Q: What does revTPSS give for NbFeCaSrO6 (F-43m) (remark: doubtful: the run may have ended in a false, metastable or unconverged electronic or spin state)?
A: The density of states N(E) averaged over approximately EF ± 0.2 eV is 0.496 states/eV per atom, the spin polarization ratio near the Fermi energy is -33.64 % and the largest atomic spin magnetic moment is 2.384 Bohr magnetons.

Task: estimate the DFT-PBE result for InCu (R-3m) (under 20 GPa).
Answer: density of states N(E) averaged over approximately EF ± 0.2 eV 0.333 states/eV per atom and average Fermi velocity 11.73 10⁵ m/s

Q: What does DFT-PBEsol give for β-strontium disilicide (I4_1/amd) (+3% (110) biaxial strain, out-of-plane dimension fixed)?
A: The density of states N(E) averaged over approximately EF ± 0.2 eV is 0.336 states/eV per atom.

Q: What does PBE+D3(BJ) give for GaAlSb2 (Cm) (+1.12% shear strain between [100] and [010])?
A: The density of states N(E) averaged over approximately EF ± 0.2 eV is 0.392 states/eV per atom and the average Fermi velocity is 9.142 10⁵ m/s.

Task: estimate the PBE+SOC result for Bi2Cd (P6/mmm) (in the TlBi2 lattice).
Answer: density of states N(E) averaged over approximately EF ± 0.2 eV 0.633 states/eV per atom and average Fermi velocity 7.067 10⁵ m/s

Task: estimate the DFT-PBE result for NbZrPb2O6 (P4mm).
Answer: density of states N(E) averaged over approximately EF ± 0.2 eV 0.300 states/eV per atom

Q: What does DFT (LDA) give for ZnCd2 (I4/mmm)?
A: The density of states N(E) averaged over approximately EF ± 0.2 eV is 0.333 states/eV per atom and the average Fermi velocity is 13.12 10⁵ m/s.

Measurements on Sn (I41/amd) find a shear modulus of 18 GPa (cast). Measurements on Sn (β, I41/amd) find a Young's modulus of 49.9 GPa (293 K).
Q: What does DFT-PBE give for bct tin (I4/mmm)?
A: The density of states N(E) averaged over approximately EF ± 0.2 eV is 0.572 states/eV per atom, the average Fermi velocity is 14.65 10⁵ m/s, the G_VRH is 9.72 GPa, the Hill-averaged Young's modulus is 27.22 GPa, the elastic tensor component C11 is 48.92 GPa and the elastic tensor component C12 is 41.85 GPa.